We ran HSE06 on the Ni2Cu(001) surface in No. 141 (t_film = 5.2 Å) (remark: doubtful: it includes the strain energy of another functional's geometry) and found that its surface energy is 1.0 J/m2.

When the (110) surface of NbMoN in P4/nmm (8.7 Å film) is calculated with optB88-vdW (remark: doubtful: it includes the strain energy of another functional's geometry), the surface energy is 2.5 J/m2.

When the IrRh(110) surface in No. 59 (t_film = 4.4 Å) is calculated with LDA (remark: doubtful: it includes the strain energy of another functional's geometry), the surface energy is 3.0 J/m2.

We ran r²SCAN on the (110) surface of Sc2NiGa in P4/mmm (6.8 Å film) and found that its surface energy is 1.4 J/m2.

When the RuTlTeO6(11-20) surface in No. 149 (t_film = 7.9 Å) is calculated with PBEsol, the surface energy is 0.5 J/m2.

We ran HISS on the Mo3Cr4(110) surface in No. 139 (t_film = 4.2 Å) (remark: doubtful: it includes the strain energy of another functional's geometry) and found that its surface energy is 3.5 J/m2.

When the Fr2Na3Br5(010) surface in No. 12 (t_film = 4.7 Å) is calculated with PET-MAD-S 1.6 (machine-learned potential), the surface energy is 0.2 J/m2.

When the NaCl-type InAs(001) surface (t_film = 11.3 Å) is calculated with PBEsol+D3(BJ) (remark: doubtful: it includes the strain energy of another functional's geometry), the surface energy is 0.7 J/m2. In experiments on InAs (F-43m), the surface energy is 0.43 J/m² (single crystal, (110) face, indentation).